DFT results

At the HSE06 on r²SCAN geometries level, an O atom (neighbours Ga at 1.83 Å (which has 4 O), Zn at 2.00 Å (5 O), In at 2.12 Å (4 O); 2.41 Å from the defect) at an O vacancy holding one H (charge 0; as H on metal; the missing O was bonded to 1 In and 2 Ga; nearest metals Ga at 1.7 Å, In at 2.3 Å, Ga at 2.5 Å, Ga at 3.5 Å and Zn at 3.6 Å) in low-density amorphous InGaZnO$_4$ (5.53 g/cm³) (remark: a learned potential made the glass; it may ionize in a larger cell; this form is never the stable one in HSE06) shows an integrated s spin density within the atom's PAW sphere of 0.006 electrons and a p-orbital spin population in the atom's PAW sphere of 0.050 electrons.